Calculated properties

orthorhombic Cs6Ge6MgSi2 (Pbca, #61) / HSE06 hybrid DFT / net magnetization 0.00 μB per atom
orthorhombic ordered Co2Ge0.5Si0.5 (Pmn2_1, #31), double counting: fixed, bands: pbesol, kelvin: 600 / PBEsol+DMFT at 600 K with a fixed double counting / minimum of the magnetic-ion character at the VBM and at the CBM (DMFT, 0 if gapless or if the gap is set by a wide band) 0.00 %
tetragonal Si16TaW7 (I4/mmm, #139) / r2SCAN meta-GGA / compression modulus 229 GPa
monoclinic LaN5Sr3W (P2_1/c, #14) / r2SCAN meta-GGA / heat of formation -1.20 eV per atom
cubic C5Mn12Ti12(1 1 1) surface (F-43m, #216) / r2SCAN meta-GGA / surface energy 2.03 J/m2
monoclinic O6RhSbTe (P2_1, #4) / r2SCAN+rVV10 / largest site-resolved magnetic moment 0.18 μ_B / net magnetization 0.00 T / unsigned degree of spin polarisation at E_F 0.00 % / lowest energy among non-FM spin configurations, referenced to FM -4 meV per magnetic atom
L12-ordered NiPt3 / r2SCAN meta-GGA / crystallographic density D_x 18.73 g cm⁻³ / decomposition energy ΔE_d (compound minus competing phases) 13 meV/atom / cohesion energy 5.51 eV per atom / DOS(E_F) 1.30 per eV per atom
Be3Al2C3 (R-3m) / r2SCAN+rVV10 / volume per atom 8.8 Å3/atom